{"formula": "W2IrRh", "sg": "Pmm2, No. 25", "xc": "PET-OMat-S (machine-learned potential)", "B0 [GPa]": 294}